Simulation summary

HfO2:Sc (12.5 cat%) in the monoclinic P21/c phase with compensating V_O on 3.12% of sites, film constrained in plane to the (001) net of the polar phase, biaxially strained by -2%, own lowest-energy orientation, alloy modeled by one Hf28Sc4O62 SQS
functional: r2SCAN+rVV10
remark: not checked against measurements
shortest edge of the pseudocubic cell: 4.929 Å
middle edge of the pseudocubic cell: 5.100 Å
longest edge of the pseudocubic cell: 5.345 Å

CH3Cl on the Ni/Si-terminated (111) surface of NiSi
functional: optB88-vdW//rev-vdW-DF2
remark: the same calculation in rev-vdW-DF2 missed its lab check on binding energies
harmonic free energy of adsorption at 10 Pa (200 °C): 0.63 eV
harmonic free energy of adsorption at 10 Pa (300 °C): 0.83 eV
harmonic free energy of adsorption at 10 Pa (400 °C): 1.03 eV

interstitial Na atom in porous organosilicate glass (SiCOH) with two methyls per three Si atoms, charge: 0, configurational average over supercells
functional: r2SCAN+rVV10 on r2SCAN geometries
remark: not checked against measurements; the glass is a bond-switching model
barrier to migrate 10 Å from its lowest site: 0.26 eV

AlH3Cl adsorbate on γ-phase TiAl(110) with Al termination
functional: RPBE//rev-vdW-DF2
remark: the same calculation in rev-vdW-DF2 missed its lab check; a bond is so stretched that an adsorbate may be little more than its pieces
formation energy (against Al(s), HCl(g) and H2(g)): -1.98 eV

TiN [Fm-3m], N-ended (111) surface, unreconstructed
functional: PBEsol
remark: not checked against measurements
work function: 7.03 eV

gaseous B(SiH3)⁺, doublet, cation of: (silyl)boron
functional: ωB97X-D3(BJ)
B-Si distance: 2.125 Å

layer of H adatoms on C54-TiSi2(131) with Si/Ti termination (lattice constants a < b < c), 1.11 nm² of surface per periodic cell
functional: optB88-vdW//rev-vdW-DF2
remark: not checked against measurements
mean formation energy per adsorbate (0.9 per nm², against H2(g)): -0.22 eV
mean formation energy per adsorbate (2.7 per nm², against H2(g)): -0.20 eV
mean formation energy per adsorbate (5.4 per nm², against H2(g)): -0.17 eV
mean formation energy per adsorbate (8.1 per nm², against H2(g)): -0.17 eV
mean formation energy per adsorbate (10.9 per nm², against H2(g)): -0.18 eV
mean formation energy per adsorbate (13.6 per nm², against H2(g)): -0.17 eV

isolated neutral Y–I atom pair, head-on approach along the lowest potential curve found, at the stated c.m. energy
functional: scalar-relativistic r2SCAN
remark: not checked against measurements
distance of closest approach (at 1000 eV): 0.704 Å
distance of closest approach (at 3000 eV): 0.4981 Å